Simulation summary

We ran SevenNet-l3i5 (machine-learned potential) on the (100) surface plane of lanthanum iron silicide (LaFeSi) in P4/nmm, no. 129 (6.1 Å thick film) and found that its surface energy is 1.04 J/m².

When GeO8SiZr2 in P-4m2, no. 115 is calculated with PBEsol, the lattice constant a is 5.920 Å and the lattice constant c is 8.397 Å.

When Al4AsSb3 in P-43m, no. 215 is calculated with PBE+D3(BJ), the computed band gap is 0.79 eV.

When the (110) surface plane of tungsten tin telluride (WSnTe4) in Imma, no. 74 (5.6 Å thick film) is calculated with PBEsol, the surface energy is 0.23 J/m².